Calculated properties

Formula  Symmetry  System  Functional  Volume per atom [Å³/atom]
HfWN₂  P-6, #174  (10-10) plane strained biaxially by -1.6%  LDA  10.9